HSE06+D3(BJ) predicts that monoclinic In2Sc2Se5S (Cm, No. 8) has an electron effective mass m* of 0.21 m_0.

DFT-r2SCAN predicts that monoclinic In2Ag2Se3S (Pm, No. 6) (uniaxial strain ∥ [010]: +2%) has a volume per atom of 27.6 Å³ per atom.